DFT results

formula; case; theory; remark; result
amorphous InGaO_x (In/Ga = 1/5); "O atom (neighbours Ga at 1.94 Å (which has 3 O), Ga at 1.94 Å (5 O), In at 2.12 Å (6 O); 3.54 Å from the defect) at an O vacancy (charge 0; the missing O was bonded to 3 Ga; nearest metals Ga at 1.9 Å, Ga at 2.2 Å, Ga at 2.4 Å, Ga at 2.6 Å and Ga at 3.9 Å), spectral broadening 1 eV, measured ZnO peak used as the energy calibration standard"; r2SCAN with a full core hole; "such values missed their lab check; a learned potential made the glass"; "onset of the O K-edge absorption (where the cross-section reaches 0.25 Mb) 531.62 eV; centroid of the O K-edge absorption (over 528 to 548 eV) 538.60 eV; peak energy of the O K-edge absorption (1st of 3 peaks) 533.5 eV; peak energy of the O K-edge absorption (2nd of 3 peaks) 537.1 eV; peak energy of the O K-edge absorption (3rd of 3 peaks) 539.5 eV"
amorphous GaZnO_x (Ga/Zn = 1/2); "O atom (neighbours Ga at 1.86 Å (which has 4 O), Ga at 1.91 Å (4 O), Zn at 2.05 Å (4 O), Zn at 2.05 Å (4 O); 3.43 Å from the defect) at an O vacancy (charge +2; the missing O was bonded to 1 Ga and 2 Zn; nearest metals Zn at 2.5 Å, Zn at 2.5 Å, Ga at 2.9 Å, Ga at 3.1 Å and Ga at 3.4 Å), spectral broadening 1 eV, measured ZnO peak used as the energy calibration standard"; LAK with a full core hole on r2SCAN geometries; "such values missed their lab check; a learned potential made the glass; includes a lasting rearrangement of the glass"; "onset of the O K-edge absorption (where the cross-section reaches 0.25 Mb) 532.83 eV; centroid of the O K-edge absorption (over 528 to 548 eV) 539.02 eV; peak energy of the O K-edge absorption (1st of 2 peaks) 534.7 eV; peak energy of the O K-edge absorption (2nd of 2 peaks) 537.8 eV"